{"formula": "a-SnO2 with interstitial H", "case": "156-atom cell, configuration 2", "xc": "HISS + transition-state theory with r2SCAN prefactors", "remark": "a learned potential made the glass; the activation energy is too high, to judge by measurements on In-Ga-Zn oxides", "diffusion activation energy of the defect (charge state +1, 100–400 °C) [eV]": 1.79, "log10 of the diffusion pre-exponential factor D_0 in cm²/s, charge state +1, 100 to 400 °C": -0.7}
{"formula": "bare Nb(110) surface", "case": "ordered monolayer of the phosphonic acid C12H27O3P (R-PO(OH)2 → RPO3H* + ½ H2, R = dodecyl), grafting density 3.72 molecules/nm², 2 per simulation cell", "xc": "rev-vdW-DF2", "remark": "this kind of calculation missed its lab check", "film thickness from the topmost atom of the uncoated substrate to the topmost atom of the monolayer, ignoring hydrogen [Å]": 13.5}
{"formula": "non-crystalline In-Ga oxide of metal composition In:Ga = 3:1", "case": "O atom (bonded to 2 In and 1 Ga; 3.60 Å from the defect) at an O vacancy (charge 0; the missing O was bonded to 3 In; nearest metals In at 1.6 Å, In at 1.8 Å, In at 2.3 Å, Ga at 3.6 Å and In at 3.8 Å)", "xc": "r²SCAN", "remark": "not checked against measurements; a learned potential made the glass; with the core hole its sign may differ", "initial-state contribution to the O 1s binding energy shift from the average over O atoms in the defect-free film [eV]": -0.08, "initial-state chemical shift of the O 1s XPS binding energy from the same atom's defect-free value [eV]": 0.09}
{"formula": "bare Mo(110)", "case": "band of the Al-C stretch of CH3 bonded to Al and Mo (mixed with the Mo-C stretch of CH3 bonded to Al and Mo; one mode per cell) at the reacting site after the step AlMe3 → AlMe2* + Me*, 1.1 nm² cell", "xc": "r2SCAN+rVV10", "remark": "not checked against measurements; the product may have lower forms", "IR intensity per cell with the field normal to the surface [km/mol]": 3.2}
{"formula": "amorphous In-Ga-Zn oxide (In:Ga:Zn = 10:1:1)", "case": "Zn atom (bonded to 4 O; 3.20 Å from the defect) at interstitial H (charge -1; as H on metal; nearest metals Ga at 1.6 Å, In at 2.9 Å, In at 3.1 Å, Zn at 3.2 Å and In at 3.3 Å)", "xc": "r²SCAN", "remark": "not checked against measurements; a learned potential made the glass; the structure isn't a minimum in HSE06; usually not the lowest form at this charge; without the cell's charged background, about 0.2 eV higher per unit of positive charge; with the core hole its sign may differ", "initial-state contribution to the Zn 1s binding energy shift from the average over Zn atoms in the defect-free film [eV]": -0.04, "initial-state chemical shift of the Zn 1s XPS binding energy from the same atom's defect-free value [eV]": -0.08}
{"formula": "rhombohedral perovskite LaAlO3", "case": "Fe_Al defect, μ_tot(q = +2) = 3 μB, μ_tot(q = +1) = 2 μB", "xc": "r²SCAN", "remark": "the spin is unsure; such values missed their lab check", "emission FWHM at 0 K for electron capture in charge state +2 [eV]": 0.47}
{"formula": "monoclinic Ga2O3", "case": "F_O-Li_Ga pair, charge 0, spin 1/2, on the Ga site with 4 O at a mean 1.84 Å and the O site with 3 Ga at a mean 1.91 Å, about C1 symmetry, nucleus: O with 3 Ga at 1.85 to 1.99 Å, 2.54 Å from the atom with the most spin", "xc": "PBEsol on HSE06 geometries", "a_iso(¹⁷O) [MHz]": -21.0, "axial component of the ¹⁷O hyperfine tensor, (A∥ − A_iso)/2 [MHz]": -28.0, "¹⁷O quadrupolar coupling constant C_Q [MHz]": 2.72, "net spin within the atom's Voronoi cell [electrons]": 0.174}
{"formula": "clean Rh(111) surface", "case": "band of the Al-C stretch of CH3 bonded to Al (mixed with the rock of CH3 bonded to Al; one mode per cell) at the reacting site before the step Cl* + AlMe2* → AlMe2Cl (earlier: AlMe2Cl monomer dissociates at its bond to Cl), 1.0 nm² per periodic cell", "xc": "r2SCAN+rVV10", "mean internuclear distance r of the bonds taking part in the stretch [Å]": 1.946, "Cartesian interatomic force constant along the bond [eV/Å²]": 11.9, "weight of the assigned motion in the band [%]": 47}